At the r2SCAN+rVV10 level, the lanthanum yttrium selenide La<sub>6</sub>YSe<sub>8</sub> (Fm-3m) shows a shear modulus of 34.0 GPa, a Young's modulus of 86.8 GPa, a Poisson ratio of 0.28, a density of 5.85 g/cm³, a hydrostatic bulk modulus of 65.2 GPa and a universal anisotropy index of 2.1.
At the DFT-r2SCAN level, the Mg-Hf-Zn compound MgHfZn<sub>2</sub> (P4/mmm) shows an elastic constant (C11) of 183 GPa, an elastic constant (C12) of 13.9 GPa, an elastic constant (C13) of 80.4 GPa, an elastic constant (C33) of 132 GPa, an elastic constant (C44) of 86.9 GPa and an elastic constant (C66) of 44.5 GPa.
According to DFT-r2SCAN, the La-Pd-Sn compound La<sub>3</sub>PdSn<sub>2</sub> (Pnma) has a theoretical band gap with spin-orbit coupling of 0.00 eV.
According to DFT-r2SCAN, the yttrium copper selenide YCu<sub>3</sub>Se<sub>3</sub> (R-3) has a field gradient Vzz (Y) of 0.45 ×10²¹ V/m², a field gradient's asymmetry (Y) of 0.00, a field gradient Vzz (Cu) of -1.02 ×10²¹ V/m², a field gradient's asymmetry (Cu) of 0.36, a quadrupole coupling size (Cu) of 5.42 MHz and a highest NQR line (Cu) of 2.77 MHz.
According to DFT-r2SCAN, Hf2NbC3 (P-3m1) has a colour CIELAB (L*) of 67, a colour CIELAB (a*) of -4, a colour CIELAB (b*) of -4 and a colour CIELAB (C*) of 5.
According to r2SCAN+rVV10, the Y-Zr-Bi compound Y<sub>5</sub>ZrBi<sub>6</sub> (C2/m) has a reflectance (450 nm) of 43 %, a reflectance (550 nm) of 43 %, a reflectance (633 nm) of 44 % and a reflectance (650 nm) of 44 %.
According to DFT-r2SCAN, Sn<sub>4</sub>As<sub>3</sub>P (P4/mmm) has a permittivity at 633 nm (ε1) of -8.8 and a permittivity at 633 nm (ε2) of 54.
According to r2SCAN+rVV10, the cesium strontium bismuth antimonide Cs<sub>2</sub>Sr<sub>2</sub>BiSb (P4mm) has a formation energy of -1.0 eV per atom.
According to DFT-r2SCAN, the Ba-Au-Ga compound BaAuGa (P2<sub>1</sub>3) (remark: metallic, and in good metals electrons carry most of the heat) has an electronic thermal conductivity by Wiedemann Franz at 300 K of 12 W/(m K), a bulk over shear modulus of 3.03, a longitudinal sound speed of 3.07 km/s, a transverse sound speed of 1.47 km/s, a mean sound speed of 1.65 km/s, a Debye temperature of 162 K and a minimum lattice thermal conductivity of 0.36 W/(m K).
At the DFT-r2SCAN level, SmCo2Ge2 (I4/mmm) shows a reflectance (450 nm) of 41 %, a reflectance (550 nm) of 43 %, a reflectance (633 nm) of 44 % and a reflectance (650 nm) of 45 %.
According to DFT-r2SCAN, ZnGaON (Pca2<sub>1</sub>) has a distance to the next valence band of 0.00 eV.
At the DFT-r2SCAN level, the Y-Mg-Cu compound YMg<sub>11</sub>Cu (C2/m) shows a volume of 22 Å³ per atom.